{"compound": "hydroxylated SnO2(110) surface of rutile carrying 4.7 terminal plus 4.7 bridging OH per nm²", "system": "surface O atom (bonded to 2 Sn; accepting an H bond from N, accepting an H bond from O; 0.7 Å below the adsorbate-free surface's top heavy atom) beside the adsorbed product of the step (O)2Sn(NMe2)2* + H2O → (O)2Sn(NMe2)(OH)* + HNMe2 (earlier: Sn(NMe2)4 binds at O-H and loses NMe2 as HNMe2, then the grafted group loses NMe2 as HNMe2 to another O-H), adsorption density 0.78 nm⁻²", "method": "r2SCAN on r2SCAN+rVV10 geometries", "remark": "one NMe2 had taken a further hydrogen beforehand, which the equation doesn't show; the product may have lower forms", "ground-state q_Bader(O) [e]": -1.28, "Bader charge on O in the core-hole state, including the charge of the hole [e]": -0.79}